| Compound | Space group | System | Functional | Lowest optical phonon frequency at Γ (imaginary shown as negative) [cm⁻¹] |
|---|---|---|---|---|
| atokite (Pd3Sn) | - | - | AM05 | 115.1 |
| tetragonal BaFeRhP2 | I-4m2, #119 | +0.5% strain applied along the [001] axis | r2SCAN | 85.03 |
| hexagonal tungsten monocarbide | P-6m2, #187 | -3% (11-20) biaxial strain | PET-MAD-S 1.6 (machine-learned potential) | 578.4 |
| rhombohedral Ga2SeS | R3m, #160 | -1% strain applied along the [1-100] axis | rVV10 | 20.43 |
| rhombohedral In3GaSe2S2 | R3m, #160 | - | PBEsol+D3 | 28.46 |
| rhombohedral Sn2STe | R-3m, #166 | at 2 gigapascals | rVV10 | -26.92 |
| PdAgZn2 | Fm-3m | - | N12 | 119.3 |
| trigonal SrFe2F6 | P-31m, #162 | - | PBEsol | -289.7 |